{"compound": "BaSr2Cu3As3", "space_group": "R32, #155", "method": "PET-MAD-S 1.6 (machine-learned potential)", "shear modulus (Hill average) [GPa]": 36.29, "Young's modulus (Hill average) [GPa]": 89.93, "highest zone-centre vibration of the computed cell [cm⁻¹]": 212.8, "energy of mixing from SrCuAs and BaCuAs in the P-6m2 structure [meV/atom]": 8.772, "Poisson's ratio (Hill average)": 0.239, "longitudinal speed of sound in a polycrystal [km/s]": 4.300}
{"compound": "Si8Ge3C3Sn2", "space_group": "Pm, #6", "method": "PET-OMat-S (machine-learned potential)", "shear modulus (Hill average) [GPa]": 50.63, "Young's modulus (Hill average) [GPa]": 127.9, "highest zone-centre vibration of the computed cell [cm⁻¹]": 631.5, "energy of mixing from Si4C3Sn and Si4Ge3Sn in the R3m structure [meV/atom]": 152.1, "Poisson's ratio (Hill average)": 0.263, "Vickers hardness (empirical estimate) [GPa]": 7.646}
{"compound": "NiCuAl", "space_group": "Cmcm, #63", "method": "SevenNet-l3i5 (machine-learned potential)", "remark": "doubtful: it relaxed to a cell whose proportions differ from the given one's by over 8%", "shear modulus (Hill average) [GPa]": 40.94, "Young's modulus (Hill average) [GPa]": 112.6, "Poisson's ratio (Hill average)": 0.375, "longitudinal speed of sound in a polycrystal [km/s]": 5.449, "transverse speed of sound in a polycrystal [km/s]": 2.438, "elastic Debye temperature [K]": 357.7}
{"compound": "Ti4Ru2Ir", "space_group": "P-1, #2", "method": "PET-OMat-S (machine-learned potential)", "shear modulus (Hill average) [GPa]": 89.31, "Young's modulus (Hill average) [GPa]": 232.0, "highest zone-centre vibration of the computed cell [cm⁻¹]": 302.8, "energy of mixing from Ti4Ir3 and Ti4Ru3 in the R-3 structure [meV/atom]": -28.29, "Poisson's ratio (Hill average)": 0.299, "longitudinal speed of sound in a polycrystal [km/s]": 5.786}